With AM05, we obtain for Al2AsGa3InN5 (P3, No. 143) (remark: doubtful: it includes the strain energy of another functional's geometry) a ΔE_mix vs. P31m Al2InGa3As6 and P31m Al2InGa3N6 of 113.2 meV/atom.